crystal; case; functional; remark; Ead (negative values indicate attraction to the surface) [eV]
AlCl3 on dehydrated amorphous SiO2 with strained, exposed Si and 1.4 free OH/nm²; molecular adsorbate, areal density 0.69 nm⁻²; RPBE-D3//r²SCAN+rVV10; "the same calculation in r2SCAN+rVV10 missed its lab check; one small patch, and a learned potential made the glass; counts from the monomer, though the vapour can be largely dimers; the surface is metastable, as it has a lower form; at best metastable, as a reacted form is lower in r2SCAN+rVV10"; -1.27